Mg7Zn2In2 [C2/m]
functional: DFT (r2SCAN)
density of states at the Fermi energy: 0.36 per eV per atom

Er6Ni2Ga [Immm]
functional: DFT (r2SCAN)
ρλ product along the least favorable axis: 37.9 ×10⁻¹⁶ Ω m²

BaAg2ScSe4 [I222]
functional: r2SCAN+rVV10
L*: 51
CIE a*: -3
b* (CIELAB color): -14
chroma C*: 14

LiHg2I [Cmcm]
functional: r2SCAN+rVV10
average Bader volume of Li: 4.4 Å^3
average Bader volume of Hg: 28.9 Å^3
average Bader volume of I: 50.3 Å^3

LaAg2As2 [I4/mmm]
functional: DFT (r2SCAN)
ε2 at 0.5 eV excluding the intraband (Drude) term: 32
ε2 at 0.75 eV excluding the intraband (Drude) term: 18
ε2 at 1 eV excluding the intraband (Drude) term: 16
ε2 at 1.25 eV excluding the intraband (Drude) term: 11
ε2 at 1.5 eV excluding the intraband (Drude) term: 10
ε2 at 2 eV excluding the intraband (Drude) term: 13

HfCoPdAl [F-43m]
functional: DFT (r2SCAN)
magnitude of the spin contribution to the cobalt magnetic moment in the presence of SOC: 1.58 Bohr magnetons

C14H15ClN2O [P-1]
functional: r2SCAN+rVV10 shifted to the HSE06 gap
n∞: 1.90
electronic dielectric constant: 3.61
index of refraction at 589 nm: 2.02
long-wavelength birefringence: 0.527
birefringence value (Δn) at λ = 589 nm: 0.643
Abbe value: 6.7

LaCe5N6 [C2/m]
functional: DFT (r2SCAN)
E_form: -1.67 eV per atom

LiY4ZnAl2 [R-3m]
functional: DFT (r2SCAN)
average Bader volume of Li: 3.9 Å^3
average Bader volume of Y: 19.6 Å^3
average Bader volume of Zn: 26.9 Å^3
average Bader volume of Al: 40.7 Å^3

RbCdAsF6 [P312]
functional: r2SCAN shifted to the HSE06 gap
ordinary refractive index at 589 nm: 1.57
index of refraction along c at a wavelength of 589 nm: 1.53

Sc4FeIr3 [I4/mmm]
functional: DFT (r2SCAN)
density of states at the Fermi level with spin-orbit coupling: 0.24 per eV per atom
cohesive energy with SOC: 5.81 eV per atom

Zr6WGa2 [P-62m]
functional: DFT (r2SCAN)
E_form: -0.26 eV per atom